With r2SCAN, we obtain for monoclinic Te6O11Cl2 (P2_1, no. 4) (remark: without LO-TO splitting) a top optical phonon of 812 cm-1.